HSE06 predicts that MoWSe6 in Amm2, No. 38 (remark: doubtful: it includes the strain energy of another functional's geometry) has an energy relative to the composition-weighted average of MoSe3 and WSe3 in their Cmcm forms of 1.738 meV atom⁻¹.